nitrogen-on-oxygen substitutional defect in Ga<sub>2</sub>O<sub>3</sub> (amorphous), mean over sites, Fermi level at the conduction band minimum, against ½N2 and ½O2; HSE (remark: a learned potential made the glass; not checked against measurements, and a related check on crystals missed; a single hole may be bound too weakly); formation energy at charge 0 4.71 eV
HfZrO4 [Pc], Ti on Hf's site, polar orthorhombic phase, Hf and Zr in alternate (001) planes, charge +1, spin 1/2, about C1 symmetry; r2SCAN on HSE06 geometries (remark: a lower, rearranged state exists); net spin magnetization summed over all Hf sites -0.01 electrons; net spin magnetization summed over all O sites 1.06 electrons; net spin magnetization summed over all Ti sites -0.03 electrons; net spin magnetization summed over all Zr sites -0.01 electrons
isolated system of one neutral oxygen atom and one neutral lead atom, lowest electronic state found, relative to the separate atoms; scalar-relativistic PBE0 (remark: not checked against measurements; lacks spin-orbit coupling, which matters here); pair interaction energy at an interatomic distance of 1.5 Å 0.854 eV; pair interaction energy at an interatomic distance of 1.6 Å -2.149 eV; pair interaction energy at an interatomic distance of 1.8 Å -4.538 eV
w-AlN, interstitial Si (Si<sub>i</sub>); r²SCAN (remark: the guest may have taken a host atom's site); closest silicon–nitrogen distance, charge state +4 1.69 Å
BiAg<sub>2</sub>O<sub>3</sub> [Pnna, #52], r2SCAN structure, axes a < b < c; r2SCAN + Boltzmann transport with a constant mean free path (remark: this method missed its lab check; its Fermi surface is small, so slight doping could change this greatly; so anisotropic that a polycrystal's value can lie far from the mean); normal Hall coefficient at 295 K (low field along a, negative for n-type conduction) -435 ×10⁻¹⁰ m³/C; ordinary Hall effect (OHE) coefficient in a weak b-axis magnetic field at 295 K (negative for electrons) -250 ×10⁻¹⁰ m³/C; R<sub>H</sub> (ordinary, B → 0, B ∥ c, T = 295 K, negative if electron-like) 253 ×10⁻¹⁰ m³/C; direction-averaged initial slope dρ_H/dB of the ordinary Hall resistivity at 295 K (negative if electron-like) -144 ×10⁻¹⁰ m³/C
conversion of the ring species cyclo[CH<sub>2</sub>CH<sub>2</sub>CH<sub>2</sub>CH<sub>2</sub>CH<sub>2</sub>]* to cyclo[CH<sub>2</sub>CH<sub>2</sub>CH<sub>2</sub>CH<sub>2</sub>CH]* with release of H* onto Cu(111); harmonic transition-state theory on RPBE//rev-vdW-DF2 (remark: the reactant is unbound in this method, so this means little); 200 °C forward rate constant, log10(k/s⁻¹) -5.0; 300 °C forward rate constant, log10(k/s⁻¹) -2.0; 400 °C forward rate constant, log10(k/s⁻¹) 0.1
TiSi<sub>2</sub> [Cmcm, #63], Ni substituting for Si (NiSi), the 4c Si site whose nearest neighbor is Si at 2.38 Å; LAK + defect scattering theory (remark: not checked against measurements); direction-averaged residual resistivity per atomic percent in the dilute limit 46.4 μΩ cm per at.%
graphite(0001), one impact of a neutral 5 eV Ar atom, incident at 60° from the normal, on a line that passes 1.79 Å from C at the top and 1.37 Å from C at the top, slab at 0 K; RPBE molecular dynamics (remark: not checked against measurements; the slab relaxed to another structure in this functional; one trajectory, not a mean); largest depth attained by Ar along the inward normal from the uppermost host atom (negative above it) -2.29 Å; greatest recoil energy of any of the slab's atoms 0.15 eV
splitting of CH<sub>2</sub>NC* into co-products CH<sub>2</sub>* and CN* on the (110) face of molybdenum; r2SCAN+rVV10//rev-vdW-DF2 (remark: the same calculation in rev-vdW-DF2 missed its lab check); activation energy from the adsorbed reactant 0.65 eV
indium-doped wurtzite AlN (33.3% of cation sites), (0001) film at -2% biaxial strain, one quasi-random Al32In16N48 cell, uniform polarization reversal through the layered hexagonal structure; r²SCAN (remark: not checked against measurements); energy barrier to polarisation reversal, ΔE<sub>b</sub> 640.7 meV per formula unit; energy of the polarization-reversed state with respect to the starting state, for a fixed dopant arrangement -0.2 meV per formula unit; P<sub>sp</sub> (half the switching charge along c) 134.4 μC/cm²
zinc-blende SiGe, Pt substituting for Si (PtSi), an ordered alloy, in its lowest form at each charge; r²SCAN (remark: the same atoms are lower as another defect; the spin is unsure; not checked against measurements); lowest eigenvalue of the elastic dipole tensor in charge state 0 (positive for lattice expansion) -3.7 eV; intermediate principal elastic dipole component, charge 0 (sign convention: positive = expansive) -3.7 eV; largest principal value of the elastic dipole tensor in charge state 0 (positive for lattice expansion) 9.0 eV
gas-phase ion-pair formation e⁻ + Ag(CNMe) → Ag⁺ + CNMe⁻ (as loosely held pieces) + e⁻, CNMe: methyl isocyanide; PBE0-D3(BJ)//ωB97X-D3(BJ) (remark: not checked against measurements); 0 K thermochemical limit for the reaction 8.26 eV